Compound, Symmetry, Method, Density of states within about 0.2 eV of the Fermi level [states/eV per atom]
PtSb4, Ccce, LDA, 0.569